{"compound": "LaF₃(0001) facet", "system": "ligand transfer F* + SiBr4 → Br* + SiFBr3, which hands Br to a top La atom (originally bonded to 9 F), A = 1.33 nm² per surface cell", "method": "transition-state theory on HSE06-D3(BJ)//r2SCAN+rVV10", "remark": "r2SCAN+rVV10 missed its lab check on barriers", "log10 of the rate coefficient in s⁻¹ for crossing the activation barrier from the adsorbed state, 150 °C": 9.2, "log10 of the rate coefficient in s⁻¹ for crossing the activation barrier from the adsorbed state, 250 °C": 9.8, "log10 of the rate coefficient in s⁻¹ for crossing the activation barrier from the adsorbed state, 350 °C": 10.3}
{"compound": "gaseous ZrBr4", "method": "PBE0-D3(BJ)", "Zr–Br distance, centre to ligand [Å]": 2.462, "IAO charge on the central Zr [e]": 1.09, "net Bader charge on the Zr center [e]": 2.21}